First-principles data

| formula | space group | system | method | remark | result |
|---|---|---|---|---|---|
| InAlBSb₃ | #8 | - | SevenNet-0 (machine-learned potential) | - | average volume per atom 27 Å³ per atom |
| YPtAu₂ | #139 | (100) surface plane, 4.1 Å film | PBEsol | - | surface energy σ 1.5 J/m² |
| ordered HgS₀.₅Te₀.₅ | #122 | Br incorporated on the S sublattice, 1 in 8 | r2SCAN+D3(BJ)-ATM | - | energy of substitution -0.1 eV |
| MgTl₂ZnF₆ | #123 | In incorporated on the Tl sublattice, 12.5% In | r2SCAN | - | calculated largest energy gap near the Fermi level 3.247 eV; calculated highest occupied to lowest unoccupied eigenvalue gap 3.247 eV |
| Li₆NCl₃ | #164 | - | HSE06 | - | calculated largest energy gap near the Fermi level 3.252 eV; calculated highest occupied to lowest unoccupied eigenvalue gap 3.252 eV |
| Fe2CoPd3 | P4/mmm | - | r2SCAN | - | total magnetic moment per atom 1.6 μ_B/atom |
| titanium monotelluride | #62 | (001) surface plane, 10.0 Å film | r2SCAN | - | mean distance to the closest neighbouring atom 2.743 Å; extent of the slab's atomic coordinates along the surface normal 9.619 Å; minimum interatomic distance 2.725 Å |
| Y3AuAl3Ge2 | P-62m | - | r2SCAN | - | unit-cell edge length a 7.040 Å; unit cell dimension c 4.252 Å; ρ_calc 6.277 g/cm3; mean distance to the closest neighbouring atom 2.784 Å; minimum interatomic distance 2.695 Å |
| Rh₃Zn | #166 | - | r2SCAN | - | unit-cell edge length a 5.370 Å; unit cell dimension c 19.67 Å |
| Eu2PBr | R-3m | (10-10) surface, 7.3 Å film | HSE06 | - | E_vac − E_F 2.9 eV |
| La2Cu3Ga4Al | P-4m2 | neutral La-on-Ga antisite (site 1 of 3), 30-atom cell | HSE06 | - | DOS within ~0.4 eV of E_F 0.343 states/eV per atom |
| NpB12 | Fm-3m | (001) surface, 11.1 Å film | PBEsol+SOC | doubtful | total magnetic moment per atom 0.2 μ_B/atom |